First-principles data

Au3C6KN6Ni (P312, trigonal), B(C) defect, 1 in 12; DFT (PBEsol); total magnetization of the cell 3 Bohr magnetons; highest spin moment of any atom 1.557 Bohr magnetons
half-Heusler GePtTi (F-43m, cubic), Mo(Pt) defect, 1 in 8; r2SCAN+D3(BJ)-ATM; total magnetization of the cell 4 Bohr magnetons; highest spin moment of any atom 0.755 Bohr magnetons
Ge2PdPtTi2 (Pm, monoclinic), neutral V(Ge) defect (site 7 of 8), 48-atom cell; hybrid DFT (HSE06) (remark: doubtful); total magnetization of the cell 0.500 Bohr magnetons; highest spin moment of any atom 0.289 Bohr magnetons
AlO4V (F-43m, cubic), Ge(Al) defect, 12.5% Ge; DFT (r2SCAN); total magnetization of the cell 1 Bohr magnetons; highest spin moment of any atom 0.198 Bohr magnetons
Al7AsP3Sb3 (R3m, rhombohedral), S(P) defect (site 2 of 3), 1 in 9; DFT (r2SCAN) (remark: doubtful); total magnetization of the cell 0.250 Bohr magnetons; highest spin moment of any atom 0.012 Bohr magnetons
Cl2HLa (R3m, rhombohedral), neutral V(Cl) defect (site 1 of 2), 28-atom cell; rVV10; total magnetization of the cell 1 Bohr magnetons; highest spin moment of any atom 0.068 Bohr magnetons
alpha-MoNiO4, Zr(Mo) defect (site 2 of 2), 1 in 4; BEEF-vdW; total magnetization of the cell 6 Bohr magnetons; highest spin moment of any atom 1.547 Bohr magnetons
O7VY3 (C222_1, orthorhombic), neutral v(O) defect (site 1 of 5), 44-atom cell; DFT (r2SCAN); total magnetization of the cell 2 Bohr magnetons; highest spin moment of any atom 0.762 Bohr magnetons